DFT results

Compound, Space group, System, Theory, Remark, Result
KLi2LuSb2, P-3m1, -, LDA, doubtful, mean electronic relative permittivity 12.04; long-wavelength refractive index (mean over directions) 3.469
Fr2NiCl6, Fm-3m, "neutral missing Cl atom, pure-element reservoirs, 36-atom supercell", PBEsol, -, defect formation energy 0.5 eV
CaYSeS, R3m, -, PBEsol, -, density of states within about 0.4 eV of the Fermi level 0.340 states/eV per atom
InGaTe, P3m1, "(11-20) slab, film 4.2 angstroms in thickness", HSE12, -, calculated smallest direct gap 1.211 eV
HfTa3C2As2, P3m1, -, r2SCAN, -, density of states within about 0.4 eV of the Fermi level 0.253 states/eV per atom
Pt3Ni2Au, P4/mmm, "(110) slab, film 5.8 angstroms in thickness", PBEsol+DMFT, -, largest lasting moment of a d shell in the paramagnet 0.555 μB; largest instantaneous moment of a d shell 1.078 μB; mass enhancement of the quasiparticles 1.832
Pt2Ni, I4/mmm, -, PET-OMat-S (machine-learned potential), -, volume 14 Å³ per atom
ThIrSi3, I4mm, "neutral H interstitial, 25-atom supercell", HSE06, -, density of states within about 0.4 eV of the Fermi level 0.288 states/eV per atom
Ag3NO3Se, R3c, "Sb-for-Se substitution, site fraction 1/4", r2SCAN, -, lattice constant a 8.496 Å; lattice constant c 11.52 Å; mean distance from the doped site to its 4 nearest neighbours 1.918 Å; change in volume per atom 0.528 %
ZrTi3Au4, P4mm, "Nb substituting for Zr, 1 in 4", HSE06, -, substitution energy 0.6 eV
Mg3Y2LuIr2Au, Amm2, -, optB88-vdW, doubtful: it includes the strain energy of another functional's geometry, energy of mixing from Mg3Y3Ir2Au and Mg3Lu3Ir2Au in the P-62m structure 0.135 meV/atom
Sn2HgBi2, P-1, "(001) surface, 11.5 Å film", HSE06, -, calculated band gap 0.0 eV
Ta3Mo, -, "(001) film, about 11 Å thick ({332} on the underlying cubic axes), with W for the outermost Ta", LDA, -, calculated band gap 0.0 eV
LaCoH6, R-3m, -, PBEsol, -, lattice constant a 4.494 Å; lattice constant c 11.02 Å
Zr2TiMoZn2, Cmmm, -, PBEsol, -, energy of formation -0.2 eV per atom
HfVO4, Pmmm, "(001) surface, 10.0 Å film", PBEsol, -, surface energy 0.6 J/m²
BaCu2Sb2, P4/nmm, "(100) slab, film 4.6 angstroms in thickness", r2SCAN, -, work function 3.6 eV
ordered InP0.375As0.625, R3m, "neutral missing P atom (site 1 of 3), 48-atom supercell", HSE06, "doubtful: the moment doesn't fit the electron count, so bands are partly filled on this k-mesh", calculated gap between filled and empty levels 0.000 eV; net spin moment of the cell 0.883 μB; largest spin moment on one atom 0.086 μB
ordered Cd0.2Hg0.8Te, Cm, "Al-for-Hg substitution (site 2 of 2), site fraction 1/12", optB86b-vdW, doubtful: it includes the strain energy of another functional's geometry, substitution energy -0.4 eV
AlSiP3, Pnma, "(001) slab, film 12.1 angstroms in thickness", WC, doubtful: it includes the strain energy of another functional's geometry, surface energy 0.8 J/m²
Sr2Cu4SnGe3, P-4m2, "neutral Cu antisite on the Sn site, 40-atom supercell", HSE06, -, density of states within about 0.4 eV of the Fermi level 0.344 states/eV per atom
AgZn4, C2/m, -, HSE06, doubtful: it includes the strain energy of another functional's geometry, energy of formation 0.0 eV per atom
InAl3As3Sb, R3m, "(11-20) slab, film 6.3 angstroms in thickness", SCAN+rVV10, -, electron affinity 4.9 eV
CuCoGaO4, Imma, "Ni-for-Co substitution, site fraction 1/4", r2SCAN+rVV10, not the ground state, density of states within about 0.4 eV of the Fermi level 0.279 states/eV per atom; spin polarisation near the Fermi level -83.03 %; net spin moment of the cell 19 μB; largest spin moment on one atom 2.755 μB
ordered ZrTe1.5Se0.5, Cm, -, vdW-DF3-opt2, -, energy of formation -1.0 eV per atom
CdHg3Zn4Te8, Pmm2, -, HSE06, -, calculated widest gap near the Fermi level 1.018 eV; calculated gap between filled and empty levels 1.018 eV
Sr2TcO4, -, "(001) film, about 13 Å thick, with Pb for the outermost Sr", r2SCAN, -, work function 2.6 eV
Ga6N3P2As, Pm, -, LDA, -, density of states within about 0.4 eV of the Fermi level 0.038 states/eV per atom
AgSnSb, F-43m, -, PBEsol, -, shear modulus (Hill average) 4.46 GPa; Young's modulus (Hill average) 13.08 GPa; elastic constant C11 83.73 GPa; elastic constant C12 58.30 GPa; elastic constant C44 1.81 GPa; Poisson's ratio (Hill average) 0.467
Sc4HfTiO10, Cm, "Hg substituting for Sc (site 1 of 4), 1 in 12", PET-OMat-S (machine-learned potential), -, substitution energy 9.4 eV
MnFe4Al3, P4/mmm, "(110) slab, film 9.9 angstroms in thickness", PBEsol, -, largest spin moment on one atom 2.077 μB
Au5Ag4Zn, P4/mmm, -, vdW-DF3-opt1, -, density of states within about 0.2 eV of the Fermi level 0.255 states/eV per atom